DFT results

## Nb1 S4 V1, 2D sheet, -1% uniaxial strain along a shortest lattice vector
DFT-LDA results
density of states within about 0.2 eV of the Fermi level: 0.901 states/eV per atom
largest spin moment on one atom: 0.001 μB

## Si1 Ti2 [R-3m]
r2SCAN+rVV10 results
density of states within about 0.2 eV of the Fermi level: 0.483 states/eV per atom

## Zr2NbN3 [Immm], +2.4% biaxial strain in the (001) plane, other dimensions held
DFT (PBE) results
density of states within about 0.2 eV of the Fermi level: 0.385 states/eV per atom
energy relative to the unstrained cell: 24.19 meV/atom
mean in-plane stress, positive in tension: 13.24 GPa

## Se1 Te1 Zr1, 2D sheet, +1.5% biaxial strain in its plane
vdW-DF-cx results
density of states within about 0.2 eV of the Fermi level: 0.163 states/eV per atom
energy relative to the unstrained cell: 4.606 meV/atom
mean in-plane stress, positive in tension: 1.062 N/m

## Bi2 Cd1 [I4122]
r2SCAN meta-GGA results
remark: doubtful
density of states within about 0.2 eV of the Fermi level: 0.082 states/eV per atom

## C1 Hf4 N2 [I-4m2], -2.25% uniaxial strain along [110]
DFT (PBE) results
density of states within about 0.2 eV of the Fermi level: 0.548 states/eV per atom
energy relative to the unstrained cell: 5.734 meV/atom
uniaxial stress, positive in tension: -6.013 GPa

## Bi1 In1 N4 Sc2 [P4/mmm], +2% biaxial strain in the (001) plane, other dimensions held
DFT (PBEsol) results
density of states within about 0.2 eV of the Fermi level: 0.132 states/eV per atom
energy relative to the unstrained cell: 11.81 meV/atom
mean in-plane stress, positive in tension: 7.389 GPa

## Au1 Bi2 Ni1 [P-3m1], on the lattice of PdNiBi2
r2SCAN meta-GGA results
density of states within about 0.2 eV of the Fermi level: 0.400 states/eV per atom
mean Fermi velocity: 7.259 10⁵ m/s

## C2 Mo1 Ti1 [R-3m]
WC results
density of states within about 0.2 eV of the Fermi level: 0.336 states/eV per atom
mean Fermi velocity: 5.240 10⁵ m/s

## Nd1 Si2 Zn2 [I4/mmm], at 8 GPa
r2SCAN meta-GGA results
density of states within about 0.2 eV of the Fermi level: 0.725 states/eV per atom
spin polarisation near the Fermi level: 48.84 %
largest spin moment on one atom: 2.916 μB

## C1 Hf4 N3 [I4/mmm], at 8 GPa
BLYP results
density of states within about 0.2 eV of the Fermi level: 0.249 states/eV per atom

## NaCl-type tin antimonide, +2.4% biaxial strain in the (001) plane
PBE+D3(BJ) results
density of states within about 0.2 eV of the Fermi level: 0.469 states/eV per atom
mean Fermi velocity: 12.94 10⁵ m/s
energy relative to the unstrained cell: 13.86 meV/atom
mean in-plane stress, positive in tension: 3.284 GPa

## NaGaSSe [P-6m2]
PBE+D3 results
density of states within about 0.2 eV of the Fermi level: 0.472 states/eV per atom

## Co3 Fe4 Ni1 [Cmmm], +1.5% uniaxial strain along [010]
LDA (VWN) results
density of states within about 0.2 eV of the Fermi level: 1.119 states/eV per atom
spin polarisation near the Fermi level: -71.40 %
largest spin moment on one atom: 2.714 μB

## ordered NbW0.5Mo0.5 [Pmm2], +2% biaxial strain in the (001) plane, other dimensions held
DFT (PBEsol) results
density of states within about 0.2 eV of the Fermi level: 0.659 states/eV per atom

## Cu6 Ir1 Rh1 [P-6m2]
DFT (PBEsol) results
density of states within about 0.2 eV of the Fermi level: 0.902 states/eV per atom

## Cr1 N2 Ti1 [P4/mmm], +1.2% biaxial strain in the (110) plane
optB86b-vdW results
density of states within about 0.2 eV of the Fermi level: 0.376 states/eV per atom
mean Fermi velocity: 5.082 10⁵ m/s
spin polarisation near the Fermi level: -6.27 %
largest spin moment on one atom: 2.332 μB

## Co1 Ni1 Ru1 Si6 [P3m1], +4.5% shear strain between [0001] and [1-100]
DFT (PBEsol) results
density of states within about 0.2 eV of the Fermi level: 0.361 states/eV per atom
energy relative to the unstrained cell: 5.139 meV/atom
shear stress: 2.910 GPa

## Al2 Mg1 [I4/mmm], at 4 GPa
DFT (PBEsol) results
density of states within about 0.2 eV of the Fermi level: 0.386 states/eV per atom
mean Fermi velocity: 10.70 10⁵ m/s

## Mo1 Si6 W2 [C2/m], -1.5% uniaxial strain along [100]
rev-vdW-DF2 results
density of states within about 0.2 eV of the Fermi level: 0.081 states/eV per atom

## L1₁-ordered CuPt
DFT (PBEsol) results
density of states within about 0.2 eV of the Fermi level: 0.425 states/eV per atom
mean Fermi velocity: 7.416 10⁵ m/s

## O1 Te1 W1 [P-6m2], on the lattice of WOSe
r2SCAN meta-GGA results
density of states within about 0.2 eV of the Fermi level: 0.366 states/eV per atom

## Ge1 N4 Si2 Zn1 [I-4], at 3 GPa
DFT (PBEsol) results
density of states within about 0.2 eV of the Fermi level: 0.091 states/eV per atom

## Si4 Ti1 V1 Zr2 [Pmm2], at 9 GPa
AM05 results
density of states within about 0.2 eV of the Fermi level: 0.490 states/eV per atom

## Li2CuO2 [C2/c]
DFT-LDA results
remark: doubtful
density of states within about 0.2 eV of the Fermi level: 0.577 states/eV per atom

## B2 cobalt aluminide
SCAN results
density of states within about 0.2 eV of the Fermi level: 0.339 states/eV per atom
mean Fermi velocity: 2.909 10⁵ m/s

## Ag2 I3 [R-3c]
DFT (PBEsol) results
density of states within about 0.2 eV of the Fermi level: 1.008 states/eV per atom

## Hf1 Se2 Sn1 Te2, 2D sheet, +1% uniaxial strain in its plane, at right angles to a shortest lattice vector
DFT (PBE) results
density of states within about 0.2 eV of the Fermi level: 0.257 states/eV per atom
energy relative to the unstrained cell: 0.660 meV/atom
uniaxial stress, positive in tension: 0.419 N/m

## KNi2Se2 [I4/mmm]
LAK results
density of states within about 0.2 eV of the Fermi level: 1.053 states/eV per atom

## PtNiSi2 [Pmc21]
DFT (PBE) results
density of states within about 0.2 eV of the Fermi level: 0.257 states/eV per atom

## zinc-blende gallium bismuthide [F-43m], +0.5% uniaxial strain along [110]
PW91 results
density of states within about 0.2 eV of the Fermi level: 0.094 states/eV per atom

## Mo1 N4 Nb1 Ti2 [P2/m], on the lattice of ZrTi2NbN4
DFT-LDA results
density of states within about 0.2 eV of the Fermi level: 0.504 states/eV per atom